DFT results

With PBE0@PBE, we obtain for the (010) facet of Rh2O3(II)-type indium sesquioxide (8.3 Å film) an ionization energy of 8.00 eV. When In2O3 (Ia-3) is measured, the ionisation energy is 8.15 eV.

With rev-vdW-DF2, we obtain for the (001) facet of Sc4InN5 in I4/m (6.8 Å film) an ionization energy of 4.18 eV.

With PBE+D3(BJ), we obtain for a nanosheet of Ga2SeS in Cm (2 layers) (remark: doubtful) an ionization energy of 5.48 eV.

With PBE+D3(BJ), we obtain for a nanosheet of InGaSe2 in R3m (1 layer) (remark: doubtful) an ionization energy of 6.04 eV.

With SCAN, we obtain for the (0001) surface of α-quartz GeO2 in P3221 (7.6 Å film) an ionization energy of 8.61 eV.

With rev-vdW-DF2, we obtain for a sheet of ScGe2SbSe5 in P3m1 (1 layer) (remark: doubtful) an ionization energy of 5.11 eV.

Calculations on the (11-20) facet of CdSiCTe in R3m (7.8 Å film) with PBEsol yield an ionization energy of 5.10 eV.

Calculations on a sheet of MoS2 with HSE06@PBE yield an ionization energy of 6.11 eV.

Calculations on a sheet of NbSeSBr2 in C2/m (2 layers) with revPBE yield an ionization energy of 5.38 eV.

Calculations on a nanosheet of cadmium(II) chloride in R-3m (1 layer) with PBE+D4 yield an ionization energy of 8.12 eV.

Calculations on the (11-20) facet of Cd2PCl in R3m (8.6 Å film) with WC yield an ionization energy of 5.35 eV.

Calculations on the (010) surface of MgSiP2 in Pna21 (8.1 Å film) with r²SCAN+rVV10 yield an ionization energy of 5.84 eV.

With PBEsol, we obtain for the (110) facet of Na2ClF in P4/mmm (10.6 Å film) an ionization energy of 6.62 eV.

Calculations on a nanosheet of 1T-tin(IV) selenide (3 layers) with r2SCAN yield an ionization energy of 6.23 eV.

Calculations on a nanosheet of W2MoS6 in Cm (3 layers) with PBE+D3(BJ) (remark: doubtful) yield an ionization energy of 5.23 eV.

Calculations on the (010) facet of SrCaSi in Pnma (9.8 Å film) with LDA yield an ionization energy of 3.06 eV.